DFT results

chalcopyrite CdGeAs2 (I-42d) was studied in PBE, where its mean atomic volume equals 26.2 Å3/atom.